r²SCAN gives diffusion of the pair of substitutional Mn and a vacancy on Ni sites in bulk MnP-type NiSi (remark: not checked against measurements) a migration energy of 2.46 eV. r²SCAN predicts that titanium diffusion via vacancies in divanadium nitride (V2N) [No. 162] (on V's site, paired with a vacancy of V) (remark: not checked against measurements; a lower path may be missing; activation energies built on it missed their lab check) has an activation energy for migration within the (001) plane of 2.55 eV, an upper-bound activation energy for migration in three dimensions of 2.59 eV and a maximum saddle-point energy of the dopant-moving jumps, with the lowest dopant–vacancy pair as zero of 2.43 eV. PBEsol predicts that diffusion of the pair of substitutional Zn and a vacancy on Si sites in bulk C54 TiSi2 (remark: not checked against measurements) has a migration energy of 0.92 eV. PBEsol on r²SCAN geometries predicts that rhenium diffusion via vacancies in AlIr [No. 221] (on Ir's site, paired with a vacancy of Ir) (remark: not checked against measurements; an upper bound; activation energies built on it missed their lab check) has a 3D migration barrier of 5.51 eV and a maximum saddle-point energy of the dopant-moving jumps, with the lowest dopant–vacancy pair as zero of 5.20 eV. RPBE on r²SCAN geometries predicts that interstitial chromium (Cr_i) diffusion in nickel disilicide (NiSi2) [No. 225] (remark: not checked against measurements) has a 3D migration barrier of 4.21 eV and a dissolution energy of Cr at the rate-limiting saddle point (reference: bulk chromium) of 4.20 eV. r²SCAN gives interstitial chromium (Cr_i) diffusion in ruthenium monosilicide (RuSi) [No. 221] (remark: not checked against measurements; too small to resolve in some methods) a 3D migration barrier of 0.21 eV and a migration barrier for purely interstitial diffusion, without occupying a host lattice site of 0.21 eV. optB86b-vdW on r²SCAN geometries predicts that lithium diffusion via vacancies in zirconium disilicide (ZrSi2) [No. 63] (on Si's site, paired with a vacancy of Si, axes c < a < b) (remark: not checked against measurements; activation energies built on it missed their lab check) has an activation energy for migration in the [001] direction of 1.05 eV, an upper limit of the migration energy within the (010) plane of 1.12 eV, an upper-bound activation energy for migration in three dimensions of 1.80 eV and a maximum saddle-point energy of the dopant-moving jumps, with the lowest dopant–vacancy pair as zero of 0.90 eV. PBEsol predicts that vacancy-assisted diffusion of substitutional fluorine on oxygen sites in magnesia (MgO) (path: the lowest for long-range travel, charge +3) (remark: the pair may not be bound; not checked against measurements) has a migration barrier of 1.52 eV, a ΔV_m (> 0 if the migration barrier rises under compression) of 5.9 Å3, a dE_m/dε for in-plane biaxial strain, (001) plane (ε > 0 in tension, min. over orientations) of -83 meV/%, a dE_m/dε for in-plane biaxial strain, (001) plane (ε > 0 in tension, max. over orientations) of -75 meV/%, a min. dE_m/dε over orientations (uniaxial stress ∥ [110], tensile ε > 0) of -112 meV/% and a largest (most positive) strain coefficient of the migration energy among orientations, under uniaxial tension along [110] of 42 meV/%. r²SCAN gives interstitial tin (Sn_i) diffusion in molybdenum monocarbide (MoC) [No. 187] (remark: not checked against measurements) an activation energy for migration within the (001) plane of 2.93 eV, an upper-bound activation energy for migration in three dimensions of 4.14 eV and a dissolution energy of Sn at the rate-limiting saddle point (reference: bulk tin) of 14.56 eV. RPBE predicts that diffusion of the interstitial B along the coincidence interface of C54 TiSi2(001) with Si-terminated 3C-SiC(111) (matched at 3:7 surface cells, rotated by 10.7°, SiC strained by 1.6% and 1%, with a the shortest axis and c the longest) (remark: the same calculation in r2SCAN missed its lab check; an idealized interface) has an energy barrier to migration along [110] of 1.68 eV, an E_m (in-plane, ⊥ [110]) of 1.68 eV, a lowest-direction migration energy relative to bulk of 0.08 eV and a migration barrier in the easiest direction minus the bulk's, plus the segregation energy of -0.36 eV. RPBE on r²SCAN geometries predicts that interstitial indium (In_i) diffusion in Ti2CN [No. 141] (an ordered alloy) (remark: not checked against measurements) has an activation energy for migration in the [100] direction of 1.99 eV, an activation energy for migration within the (001) plane of 2.15 eV, a 3D migration barrier of 2.39 eV, a dissolution energy of In at the rate-limiting saddle point (reference: bulk indium) of 14.05 eV, an energy of the true interstitial relative to the lowest-energy configuration, in which it occupies a host site of 1.43 eV and a migration barrier for purely interstitial diffusion, without occupying a host lattice site of 0.56 eV. PBEsol predicts that Ga migration by the vacancy mechanism in hcp Co [P63/mmc] (path: the lowest for long-range travel, on Co's site, paired with a vacancy of Co) has a migration barrier of 1.14 eV. r²SCAN predicts that osmium diffusion via vacancies in niobium(IV) carbide (NbC) [No. 225] (on C's site, paired with a vacancy of C) (remark: not checked against measurements; activation energies built on it missed their lab check) has a 3D migration barrier of 2.34 eV and a maximum saddle-point energy of the dopant-moving jumps, with the lowest dopant–vacancy pair as zero of 0.98 eV. r²SCAN gives vacancy-mediated aluminum self-diffusion in AlSc [No. 221] (self-diffusion) (remark: not checked against measurements; the whole cell distorts, so it may depend on the cell's size; an upper bound; activation energies built on it missed their lab check) a 3D migration barrier of 2.73 eV. r²SCAN predicts that Cu migration by the vacancy mechanism in Ru2Al3 [I4/mmm] (on Ru's site, paired with a vacancy of Ru) (remark: not checked against measurements; an upper bound; activation energies built on it missed their lab check) has an activation energy for migration within the (001) plane of 3.36 eV, an upper-bound activation energy for migration in three dimensions of 6.43 eV and a maximum saddle-point energy of the dopant-moving jumps, with the lowest dopant–vacancy pair as zero of 2.30 eV. PBEsol on r²SCAN geometries predicts that interstitial nickel (Ni_i) diffusion in Ta5N6 [No. 193] (remark: not checked against measurements; may be a little too low, as the path may rely on the cell's periodic images) has an activation energy for migration within the (001) plane of 3.52 eV, an upper-bound activation energy for migration in three dimensions of 7.38 eV and a dissolution energy of Ni at the rate-limiting saddle point (reference: bulk nickel) of 5.78 eV. PBEsol on r²SCAN geometries gives Co migration by the vacancy mechanism in CuAl2 [I4/mcm] (starting from Co on Al's site and a vacancy of Al, whose lowest pair has Co moved to Cu's site) (remark: not checked against measurements; activation energies built on it missed their lab check) a 3D migration barrier of 1.27 eV and a maximum saddle-point energy of the dopant-moving jumps, with the lowest dopant–vacancy pair as zero of 1.28 eV. r²SCAN gives diffusion of the Si vacancy along the coincidence interface of C54 TiSi2(001) with N-terminated TiN(111) (matched at 7:19 surface cells, rotated by 4.2°, TiN strained by -3.1% and -3.6%, with a the shortest axis and c the longest) (remark: this method missed its lab check; an idealized interface) an energy barrier to migration along [110] of 1.03 eV, an E_m (in-plane, ⊥ [110]) of 1.03 eV, a lowest-direction migration energy relative to bulk of 0.64 eV and a migration barrier in the easiest direction minus the bulk's, plus the segregation energy of -2.36 eV. RPBE on r²SCAN geometries predicts that K migration by the vacancy mechanism in MoP [P-6m2] (on Mo's site, paired with a vacancy of Mo) (remark: not checked against measurements; a structure wasn't relaxed in its final electronic state; an upper bound; activation energies built on it missed their lab check) has an activation energy for migration within the (001) plane of 3.72 eV, an upper-bound activation energy for migration in three dimensions of 5.13 eV and a maximum saddle-point energy of the dopant-moving jumps, with the lowest dopant–vacancy pair as zero of 0.58 eV. r²SCAN gives Y migration by the vacancy mechanism in Ni3Si [Pm-3m] (on Ni's site, paired with a vacancy of Ni) (remark: not checked against measurements; activation energies built on it missed their lab check) a 3D migration barrier of 2.16 eV and a maximum saddle-point energy of the dopant-moving jumps, with the lowest dopant–vacancy pair as zero of 2.16 eV. PBEsol gives interstitial helium (He_i) diffusion in indium(III) phosphide (InP) (path: the lowest for long-range travel, charge 0) a migration barrier of 0.49 eV. RPBE on r²SCAN geometries predicts that Cd migration by the vacancy mechanism in Cu [Fm-3m] (on Cu's site, paired with a vacancy of Cu) (remark: not checked against measurements) has a 3D migration barrier of 0.68 eV, a maximum saddle-point energy of the dopant-moving jumps, with the lowest dopant–vacancy pair as zero of 0.35 eV and a vacancy–solute binding energy, positive for attraction of 0.23 eV. RPBE on r²SCAN geometries predicts that interstitial nickel (Ni_i) diffusion in dipalladium silicide (Pd2Si) [No. 189] (remark: not checked against measurements; the whole cell distorts, so it may depend on the cell's size) has an activation energy for migration within the (001) plane of 1.53 eV, a 3D migration barrier of 2.64 eV and a dissolution energy of Ni at the rate-limiting saddle point (reference: bulk nickel) of 1.89 eV. optB86b-vdW on r²SCAN geometries gives ruthenium diffusion via vacancies in rhodium monosilicide (RhSi) [No. 62] (on Rh's site, paired with a vacancy of Rh, axes b < a < c) (remark: not checked against measurements; activation energies built on it missed their lab check) an activation energy for migration in the [010] direction of 2.76 eV, an upper limit of the migration energy within the (001) plane of 2.91 eV, an upper-bound activation energy for migration in three dimensions of 3.47 eV and a maximum saddle-point energy of the dopant-moving jumps, with the lowest dopant–vacancy pair as zero of 2.76 eV. r²SCAN gives diffusion of the pair of substitutional O and a vacancy on N sites in bulk WC-type TaN (remark: not checked against measurements) a migration energy of 4.07 eV. r²SCAN predicts that diffusion of the pair of substitutional Cl and a vacancy on Rh sites in bulk CsCl-type RhAl (remark: not checked against measurements) has a migration energy of 3.82 eV. optB86b-vdW on r²SCAN geometries gives gold diffusion via vacancies in TiRu [No. 221] (on Ru's site, paired with a vacancy of Ru) (remark: not checked against measurements; an upper bound; activation energies built on it missed their lab check) a 3D migration barrier of 3.87 eV and a maximum saddle-point energy of the dopant-moving jumps, with the lowest dopant–vacancy pair as zero of 3.71 eV. r²SCAN predicts that Rh migration by the vacancy mechanism in ZrC [Fm-3m] (on C's site, paired with a vacancy of C) (remark: not checked against measurements; activation energies built on it missed their lab check) has a 3D migration barrier of 2.76 eV and a maximum saddle-point energy of the dopant-moving jumps, with the lowest dopant–vacancy pair as zero of 0.90 eV. r²SCAN gives interstitial molybdenum (Mo_i) diffusion in boron nitride (BN) [No. 216] (path: the lowest for long-range travel, charge +2) (remark: not checked against measurements) a migration barrier of 1.71 eV. r²SCAN predicts that diffusion of the pair of substitutional F and a vacancy on N sites in bulk rock-salt TiN (remark: not checked against measurements) has a migration energy of 2.93 eV. PBEsol on r²SCAN geometries gives interstitial osmium (Os_i) diffusion in molybdenum hemicarbide (Mo2C) [No. 60] (axes a < c < b) (remark: not checked against measurements) an activation energy for migration in the [001] direction of 0.54 eV, a 3D migration barrier of 1.52 eV and a dissolution energy of Os at the rate-limiting saddle point (reference: bulk osmium) of 6.82 eV. optB86b-vdW on r²SCAN geometries gives ruthenium diffusion via vacancies in AlOs [No. 221] (on Al's site, paired with a vacancy of Al) (remark: not checked against measurements; an upper bound; activation energies built on it missed their lab check) a 3D migration barrier of 4.34 eV and a maximum saddle-point energy of the dopant-moving jumps, with the lowest dopant–vacancy pair as zero of 2.00 eV.